Calculated properties

Ge3 Si5 Ti7 W1 in Pm / OFR2 / density of states within about 0.4 eV of the Fermi level 0.592 states/eV per atom
Ba3 O9 Ru2 Sc1 in P$\bar{3}$m1 / PBEsol / density of states within about 0.4 eV of the Fermi level 0.525 states/eV per atom / largest spin moment on one atom 0.888 μB
HfSnTe4 in P3m1, Pb substituting for Sn, 1 in 4 / HSE06+D3(BJ) / density of states within about 0.4 eV of the Fermi level 0.224 states/eV per atom
As1 Mn1 Rb1 in P4/nmm, neutral arsenic monovacancy, simulation box of 24 atoms / HSE06 (remark: doubtful: this method may have relaxed the cell to another structure than the given one) / density of states within about 0.4 eV of the Fermi level 0.200 states/eV per atom / spin polarisation near the Fermi level -3.14 % / net spin moment of the cell 1.639 μB / largest spin moment on one atom 4.292 μB
Hf1 N1 in P$\bar{6}$2m / PBEsol / density of states within about 0.4 eV of the Fermi level 0.522 states/eV per atom
Hf2 S5 Sn1 Te1 in P3m1 / rev-vdW-DF2 / density of states within about 0.4 eV of the Fermi level 0.144 states/eV per atom
Al3 Ir1 Pd2 Y3 in P31m, gold atom occupying a palladium lattice site, site fraction 1/6 / r2SCAN-L (remark: doubtful: the average over energy may be far from the value at the Fermi level itself, and can even change the other way) / density of states within about 0.4 eV of the Fermi level 0.694 states/eV per atom
ordered Sn$_{0.5}$GeSi$_{1.5}$C in Pm / SCAN / density of states within about 0.4 eV of the Fermi level 0.218 states/eV per atom
Y2GaSi2 in P4/mbm, Zn substituting for Ga, 1 in 6 / HSE06 / density of states within about 0.4 eV of the Fermi level 0.280 states/eV per atom
Nb1 Ru1 Ti1 W1 in Pmmm, neutral ruthenium monovacancy, simulation box of 32 atoms / HSEsol / density of states within about 0.4 eV of the Fermi level 0.607 states/eV per atom
Co1 Ni1 Si2 Yb1 in F222 / TM (remark: doubtful) / density of states within about 0.4 eV of the Fermi level 0.568 states/eV per atom
L12 TiIr$_3$ / PBEsol / density of states within about 0.4 eV of the Fermi level 0.723 states/eV per atom
epsilon-Ti2N in P42/mnm / mBEEF / density of states within about 0.4 eV of the Fermi level 0.483 states/eV per atom
Fe2CoNi5 in Pbam / r2SCAN+rVV10 / density of states within about 0.4 eV of the Fermi level 0.535 states/eV per atom / spin polarisation near the Fermi level -49.36 % / largest spin moment on one atom 3.134 μB
Cl1 Ga4 La3 in I4/mcm, indium atom occupying a gallium lattice site, site fraction 1/16 / r2SCAN+SOC / density of states within about 0.4 eV of the Fermi level 0.350 states/eV per atom
B1 Cr1 Zr1 in P4/nmm, neutral chromium monovacancy, simulation box of 24 atoms / optB88-vdW / density of states within about 0.4 eV of the Fermi level 0.820 states/eV per atom
Mo3Ni2N in P4132, neutral N vacancy, 24-atom cell / r2SCAN / density of states within about 0.4 eV of the Fermi level 0.744 states/eV per atom
Ge1 Hf1 Ru1 in Cc, bismuth atom occupying a germanium lattice site (next to 3 Hf and 6 Ru), site fraction 1/12 / BEEF-vdW / density of states within about 0.4 eV of the Fermi level 0.381 states/eV per atom
C1 N4 V2 W3 in P3m1, neutral tungsten monovacancy (site 3 of 3), simulation box of 40 atoms / PBEsol / density of states within about 0.4 eV of the Fermi level 0.221 states/eV per atom
Sn3Ge7Si6 in Cm, P substituting for Ge (site 2 of 7), 1 in 14 / r2SCAN+SOC (remark: doubtful) / density of states within about 0.4 eV of the Fermi level 0.155 states/eV per atom
La5 Pb3 S1 in P6$_3$/mcm, neutral sulfur self-interstitial, simulation box of 36 atoms / r2SCAN / density of states within about 0.4 eV of the Fermi level 0.572 states/eV per atom
Cu5 Pt6 Sb1 in Immm / r2SCAN+SOC / density of states within about 0.4 eV of the Fermi level 0.428 states/eV per atom
Cu2 In1 Sb1 in Pmc2$_1$ / r2SCAN (remark: doubtful: it relaxed to a cell whose proportions differ from the given one's by over 8%) / density of states within about 0.4 eV of the Fermi level 0.313 states/eV per atom / shear modulus (Hill average) 15.37 GPa / Young's modulus (Hill average) 42.57 GPa / highest zone-centre vibration of the computed cell 210.8 cm⁻¹ / Poisson's ratio (Hill average) 0.385 / longitudinal speed of sound in a polycrystal 3.229 km/s
Al5 Co4 Fe1 in P4/mmm, neutral iron monovacancy, simulation box of 40 atoms / PBEsol / density of states within about 0.4 eV of the Fermi level 0.539 states/eV per atom / spin polarisation near the Fermi level -2.67 % / net spin moment of the cell 0.180 μB / largest spin moment on one atom 0.219 μB
Ag13 Pd3 in Amm2, zinc atom occupying a palladium lattice site (next to 11 Ag and 1 Pd), site fraction 1/6 / vdW-DF3-opt1 / density of states within about 0.4 eV of the Fermi level 0.284 states/eV per atom
Pt8 W1 in I4/mmm / PBEsol / density of states within about 0.4 eV of the Fermi level 0.822 states/eV per atom
Ti3TaWC5 in R3m, neutral C vacancy (site 4 of 5), 40-atom cell / r2SCAN / density of states within about 0.4 eV of the Fermi level 0.269 states/eV per atom
Co3 Cu5 Ru2 in P$\bar{6}$m2 / r2SCAN / density of states within about 0.4 eV of the Fermi level 0.655 states/eV per atom / spin polarisation near the Fermi level -8.41 % / largest spin moment on one atom 1.723 μB
Sc2 Sn1 Zn2 in P4/mbm, neutral scandium antisite on the zinc site, simulation box of 30 atoms / r2SCAN+SOC / density of states within about 0.4 eV of the Fermi level 0.514 states/eV per atom
ordered NbW$_{0.25}$Mo$_{0.75}$ in P4/mmm / r2SCAN / density of states within about 0.4 eV of the Fermi level 0.689 states/eV per atom
NiAl2O4 in I41/amd, Te substituting for Ni, 1 in 4 / r2SCAN / density of states within about 0.4 eV of the Fermi level 0.105 states/eV per atom / spin polarisation near the Fermi level -18.07 % / net spin moment of the cell 4.462 μB / largest spin moment on one atom 1.477 μB
Al6 Co1 Rh3 Ru2 in I4/mmm, neutral cobalt antisite on the rhodium site (site 1 of 2), simulation box of 24 atoms / r2SCAN (remark: doubtful) / density of states within about 0.4 eV of the Fermi level 0.276 states/eV per atom